Computed values

Within r2SCAN, amorphous SnO₂-SiO₂-MgO (molar ratio 67:20:13) (remark: a learned potential made the glass) is found to have a static k value of 11.237.

Within r2SCAN, amorphous Al69La26Si5 oxide (remark: a learned potential made the glass) is found to have a static k value of 13.355.

Within r2SCAN, amorphous Ta₂O₅-HfO₂ (molar ratio 42.9:57.1) (remark: a learned potential made the glass) is found to have a static k value of 19.303.

amorphous B₅₉N₄₁ (3.317 g/cc) was studied in r2SCAN (remark: a learned potential made the glass), where its static k value equals 10.569.

amorphous SiO₂-P₂O₅ (molar ratio 87.6:12.4) was studied in r2SCAN (remark: a learned potential made the glass), where its static k value equals 4.024.

Within r2SCAN, amorphous Ga₂O₃/In₂O₃-doped ZnO (16 mol% Ga₂O₃ and 6.7 mol% In₂O₃) (remark: a learned potential made the glass) is found to have a static k value of 13.420.

amorphous Si71La20B9 oxynitride with 11% N was studied in r2SCAN (remark: a learned potential made the glass), where its static k value equals 8.199.

Within r2SCAN, amorphous ZrO₂-TiO₂-La₂O₃-HfO₂ (molar ratio 64.9:21.3:6.4:7.4) (remark: a learned potential made the glass) is found to have a static k value of 24.999.

amorphous Nb₂O₅-TiO₂-La₂O₃ (molar ratio 30.7:57.1:12.1) was studied in r2SCAN (remark: a learned potential made the glass), where its static k value equals 28.100.